DFT results

Task: estimate the DFT (LDA) result for monoclinic ZrO2, space group P21/c, doped with gallium (6.25% of cation sites) and containing 1.56% compensating oxygen vacancies (-1% biaxial strain relative to the polar phase's (001) plane, lowest-energy orientation for this phase, one Zr30Ga2O63 SQS cell) (remark: not checked against measurements).
Answer: smallest of the three pseudocubic lattice parameters 4.957 angstrom, intermediate pseudo-cubic cell parameter 5.145 angstrom and long-axis lattice parameter of the pseudocubic cell 5.278 angstrom

Q: What does ωB97M-V//r2SCAN+rVV10 give for the reaction Zr* + F* + Zn(C2H5)2(g) → Zr(C2H5)* + ZnF(C2H5)(g) at a top Zr atom (originally bonded to 6 F) on β-ZrF4(-111) (1.80 nm² cell) (remark: not checked against measurements)?
A: The reaction energy of the ligand's uptake is 1.09 eV.

Task: estimate the DFT-r2SCAN result for a Zn atom (bonded to 4 O at 1.96 to 2.03 Å) in a-Ga-Zn-O (cation ratio Ga:Zn = 1:2) (undefected host, quenched structure no. 2) (remark: such values missed their lab check; a learned potential made the glass).
Answer: ⁶⁷Zn NMR quadrupolar coupling parameter C_Q -14.2 MHz and quadrupolar asymmetry 0.66

Task: estimate the HSE06-D3(BJ)//r2SCAN+rVV10 result for the reaction O-H* + MoO2Cl2 → O-MoO2Cl* + HCl at a full inhibitor layer of phenol (bound by phenol + OH* → C6H5O* + H2O; 3.6 per nm²) on amorphous Al2O3 with 7.2 OH/nm² (surface cell area 1.11 nm²) (remark: not checked against measurements; one patch of a glass that a learned potential made; the slab has a lower form).
Answer: ΔE_rxn (separated reactants → adsorbed products) 0.32 eV

Task: estimate the transition-state theory on ωB97M-V//r2SCAN+rVV10 result for the reaction Ru(tmm)(CO)3 → Ru(tmm)(CO)2* + CO (Ru(tmm)(CO)3 = tricarbonyl(trimethylenemethane)ruthenium) at a full inhibitor layer of acetic acid (bound by AcOH + OH* → C2H3O2* + H2O; 4.1 per nm²) on amorphous TiO2 with 4.1 OH/nm² (10 Pa gas pressure, 1.46 nm² cell) (remark: not checked against measurements; an unconfirmed saddle; its electronic state is in doubt; one patch of a glass that a learned potential made; with estimated vibrations).
Answer: log10 of net reaction events per site per second at 150 °C, disregarding competing reactions -12.2, log10 of net reaction events per site per second at 250 °C, disregarding competing reactions -10.0 and log10 of net reaction events per site per second at 350 °C, disregarding competing reactions -8.5

Q: What does HSE06 on r2SCAN+rVV10 geometries give for P-substituted 2H-MoS2 (P63/mmc, 2.08% of S replaced, N_P = 7.7×10²⁰ cm⁻³) (layered bulk, neutral dopants in a periodic supercell, undoped r2SCAN+rVV10 lattice parameters, without SOC) (remark: not checked against measurements)?
A: The VBM shift upon doping, with host-core alignment is 0.174 eV, the band-unfolding weight of the VBM state is 93 %, the phosphorus character of the valence band edge is 4.0 %, the conduction-band shift ΔE_c relative to the undoped crystal, aligned at the host cores is 0.025 eV, the Bloch character retained by the conduction band edge is 98 % and the proportion of the CBM wavefunction residing on P is 0.1 %.

Q: What does DFT-HSE06 give for the F_O–F_i center in InGaZnO4 (P2/m) (Ga and Zn ordered in rows, charge +1, spin 1/2, on the O site with 2 Ga and 2 Zn at a mean 1.99 Å, about C1 symmetry, nucleus: Ga with 4 O at 1.81 to 1.86 Å, 1.81 Å from the atom with the most spin)?
A: The ⁶⁹Ga nuclear quadrupole coupling eQV_zz/h is 8.66 MHz, the η_EFG is 0.82, the spin density integrated over the atom's Voronoi cell is -0.009 electrons, the net s-electron spin within the atom's projector augmented-wave sphere is -0.004 electrons and the p-orbital spin population in the atom's PAW sphere is -0.008 electrons.

Q: What does rev-vdW-DF2 give for the Al(CH3)2* + TiF4* ⟶ Al(CH3)2F* + TiF3* step at the Al-terminated γ-TiAl (110) slab (remark: this method puts whole depositions too far uphill)?
A: The ΔE of reaction with adsorbates at infinite separation is 0.28 eV.

Q: What does ωB97M-V//ωB97X-D3(BJ) give for the gas-phase dissociative electron attachment e⁻ + HfCl2(NEtMe) → HfCl2 + NEtMe⁻ (remark: not checked against measurements)?
A: The thermochemical reaction threshold ΔE(0 K) is 3.34 eV.

Task: estimate the TASK on r2SCAN geometries result for Ge (Fd-3m) doped with 0.463 at.% substitutional B (2.0×10²⁰ cm⁻³) (neutral dopants on a regular lattice, r2SCAN cell of the dopant-free crystal, SOC off, L valley used for the CBM) (remark: not checked against measurements).
Answer: free holes per dopant 1

Q: What does RPBE//rev-vdW-DF2 give for CH3CH2CH3(ads) → CH3CH2CH2(ads) + H(ads) on ε-TaN(10-11) (N termination)?
A: The activation energy (E_a) relative to the adsorbed reactant state is 0.48 eV and the transition-state energy referenced to the vapor-phase reactant is 0.47 eV.

Task: estimate the transition-state theory on rev-vdW-DF2//r2SCAN+rVV10 result for MoOF4 adsorbed on bare Cu(111) (0.88 nm² cell, gas at 10 Pa) (remark: this method missed its lab check on desorption).
Answer: base-10 logarithm of the equilibrium fractional coverage of the intact adsorbate at 250 °C, without reactions -7.8

Task: estimate the DFT-HSE06 result for wurtzite-type Zn0.67Mg0.33O containing Sn at 2.08% of cation sites and charge-balancing cation vacancies at 2.08% of cation sites (fully relaxed, single Zn30Mg16SnO48 SQS, single domain) (remark: not checked against measurements; linear only in small strains).
Answer: elastic stiffness constant C11 198 GPa, elastic stiffness constant C12 110 GPa, elastic stiffness constant C13 93 GPa, elastic stiffness constant C33 151 GPa and elastic stiffness constant C44 47 GPa

Task: estimate the ωB97M-V/SMD//B3LYP-D4 with 12 explicit outer waters result for aqueous-phase [FeCl3(H2O)3]− (oct., mult. = 5).
Answer: total intrinsic atomic orbital (IAO) charge on the outer waters -0.09 e

Q: What does RPBE give for diffusion of nickel atoms through the body-centred cubic tungsten lattice (remark: the same calculation in r2SCAN missed its lab check)?
A: The Ni_W–V_W pair migration barrier is 1.56 eV and the migration barrier of the Ni interstitial or interstitialcy is 0.09 eV.

Task: estimate the r2SCAN+SOC + Boltzmann transport with a constant relaxation time result for ZrCo3B2 (P6/mmm) (structure optimized with r2SCAN) (remark: the same calculation in r2SCAN missed its lab check on Hall coefficients for a constant mean free path; the lattice has imaginary phonons at 295 K in one or more functionals; the mean Hall coefficient's sign depends on the scattering that is assumed; so anisotropic that a polycrystal's value can lie far from the mean).
Answer: normal Hall coefficient at 295 K (low field along a, negative for n-type conduction) 1.31 ×10⁻¹⁰ m³/C, R_H (ordinary, B → 0, B ∥ c, T = 295 K, negative if electron-like) -2.15 ×10⁻¹⁰ m³/C and directional mean of the ordinary Hall coefficient for ω_cτ ≪ 1 at 295 K (R_H < 0 for electrons) 0.160 ×10⁻¹⁰ m³/C

Task: estimate the HSE06 on r2SCAN geometries result for an O atom (bonded to 3 In and 1 Ga; 2.92 Å from the defect) at an O vacancy holding one H (charge -1; as H on metal; the missing O was bonded to 2 In and 1 Ga; nearest metals Ga at 1.5 Å, In at 1.7 Å, In at 2.3 Å, Ga at 3.8 Å and In at 3.9 Å) in amorphous 2:1:1 indium-gallium-zinc oxide (remark: such values missed their lab check; a learned potential made the glass; metals trap two of the electrons, and in HSE06 such forms are almost never as stable as charge +1).
Answer: C_Q(¹⁷O) 1.55 MHz

Task: estimate the DFT-r2SCAN result for a Zn atom (bonded to 4 O; 3.79 Å from the defect) at an O vacancy holding one H (charge -1; as H on metal; the missing O was bonded to 3 In; nearest metals In at 1.9 Å, In at 2.2 Å, In at 2.4 Å, In at 2.5 Å and Ga at 3.6 Å) in amorphous 5:1:6 indium-gallium-zinc oxide (remark: such values missed their lab check; a learned potential made the glass; it may ionize in a larger cell; metals trap two of the electrons, and in HSE06 such forms are almost never as stable as charge +1; includes a lasting rearrangement of the glass).
Answer: ⁶⁷Zn NMR quadrupolar coupling parameter C_Q -14.0 MHz and quadrupolar asymmetry 0.65

Q: What does rev-vdW-DF2 give for the band of the O-H stretch of hydrogen-bonded OH bonded to two Sn (6 modes per cell) on hydroxylated rutile SnO2(110), with 4.7 terminal OH and 4.7 bridging OH per nm² (1.3 nm² cell) (remark: such values missed their lab check in r2SCAN+rVV10)?
A: The intensity-weighted centroid of the harmonic frequencies is 2725 1/cm.

Task: estimate the rev-vdW-DF2 result for the bond scission of adsorbed CH3C(CH)CC(CH2)CH3 that gives CH3C(CH)CC(CH)CH3* and H* on ruthenium (10-11) (remark: not checked against measurements).
Answer: ΔE of reaction with adsorbates at infinite separation -0.42 eV

Q: What does LAK on r2SCAN geometries give for amorphous 1:3:2 indium-gallium-zinc oxide (no defects introduced) (remark: such values missed their lab check; a learned potential made the glass)?
A: The mean size of the quadrupole coupling C_Q of ⁶⁷Zn (highest of 6 quenched samples) is 24.1 MHz, the scatter (1σ) of the mean size of the quadrupole coupling C_Q of ⁶⁷Zn (over 6 quenched samples) is 1.3 MHz, the mean size of the quadrupole coupling C_Q of ⁷¹Ga (mean over 6 quenched samples) is 16.1 MHz, the mean size of the quadrupole coupling C_Q of ⁷¹Ga (lowest of 6 quenched samples) is 14.4 MHz, the mean size of the quadrupole coupling C_Q of ⁷¹Ga (highest of 6 quenched samples) is 18.0 MHz and the scatter (1σ) of the mean size of the quadrupole coupling C_Q of ⁷¹Ga (over 6 quenched samples) is 1.3 MHz.

Q: What does DFT-r2SCAN give for the Al vacancy on Al/Au-terminated P21/m AuAl(10-1) (ideal cut, lowest-energy termination, cell with β = 92°) (remark: not checked against measurements; a lower form of the defect may exist; may depend on the cell's size; this ideal face wouldn't be stable in equilibrium)?
A: The effective formation energy for the stoichiometric composition of the bulk at 300 °C, relative to that bulk is 0.77 eV.

Task: estimate the ωB97M-V/SMD//B3LYP-D4 with no outer waters and a literature proton hydration energy result for the protolytic equilibrium [TaF2(OH)3(H2O)] ⇌ [TaF2(OH)4]⁻ + H⁺ in aqueous medium (remark: this method missed its lab check; the method's mean absolute error on like measurements is 4.1 log units).
Answer: acidity constant pK_a at 25 °C 1.9 and standard Gibbs free energy of reaction at 25 °C 11.0 kJ/mol

Task: estimate the rev-vdW-DF2 result for the bond scission of adsorbed CF2 that gives CF* and F* on rhodium (211) (remark: this method missed its lab check).
Answer: activation energy (E_a) relative to the adsorbed reactant state 0.61 eV